DFT results

crystal & space group & case & method & result & experiment \\
\hline
wurtzite MgTe & - & ε_[0001] = +2.4%, uniaxial & PBE+D3 & lowest optical phonon at the zone centre (negative if imaginary) 37.27 cm⁻¹; mean electronic relative permittivity 5.497; long-wavelength refractive index (mean over directions) 2.345; birefringence (extraordinary less ordinary index) 0.030 & - \\
InGa3Te4 & P3m1, no. 156 & - & PET-MAD-S 1.6+D3(BJ) (machine-learned potential) & lowest optical phonon at the zone centre (negative if imaginary) 12.18 cm⁻¹ & - \\
CdCl2 & R-3m & on the lattice of CdBr2 & PBE+D3(BJ) & lowest optical phonon at the zone centre (negative if imaginary) 116.4 cm⁻¹; mean electronic relative permittivity 3.122; long-wavelength refractive index (mean over directions) 1.767; birefringence (extraordinary less ordinary index) -0.250 & unstrained CdCl2 (R-3m): refractive index = 1.85 (at 589 nm, middle principal value) \\
Bi2SeTe2 & - & sheet & DFT-PBE & lowest optical phonon at the zone centre (negative if imaginary) 36.44 cm⁻¹ & - \\
Fe2Si3 & P-4c2, no. 116 & - & DFT-PBEsol & lowest optical phonon at the zone centre (negative if imaginary) 57.03 cm⁻¹ & - \\
BaPbHf2O6 & Pmm2, no. 25 & - & SevenNet-l3i5 (machine-learned potential) & lowest optical phonon at the zone centre (negative if imaginary) 34.37 cm⁻¹ & - \\
half-Heusler YPtSb & - & - & optB88-vdW & lowest optical phonon at the zone centre (negative if imaginary) 124.1 cm⁻¹ & - \\
C & Fd-3m, no. 227 & (001) biaxial strain, ε = -1.5% & DFT (LDA) & lowest optical phonon at the zone centre (negative if imaginary) 1359 cm⁻¹ & - \\
Ga2NP & P3m1 & +2.4% uniaxial strain along [0001], other dimensions held & DFT-PBEsol & lowest optical phonon at the zone centre (negative if imaginary) 93.73 cm⁻¹ & - \\
Pd2FeCo & Pmm2 & - & PET-OMat-S (machine-learned potential) & lowest optical phonon at the zone centre (negative if imaginary) 99.45 cm⁻¹ & - \\
Fe7CoPtNi5 & P4mm, no. 99 & - & PET-OMat-S (machine-learned potential) & lowest optical phonon at the zone centre (negative if imaginary) 44.69 cm⁻¹ & - \\
TiAlN2 & R3m & - & PET-MAD-S 1.6 (machine-learned potential) & lowest optical phonon at the zone centre (negative if imaginary) 212.6 cm⁻¹ & - \\